According to HSE06, Au substituting for Pd (4-fold site) in La2Pd3AgP4 (space group C222) (1 in 9) has a density of states within about 0.4 eV of the Fermi level of 0.256 states/eV per atom.
At the HSE12s level, Ca₆Ag₁₆N (space group No. 229) shows a density of states within about 0.4 eV of the Fermi level of 0.328 states/eV per atom.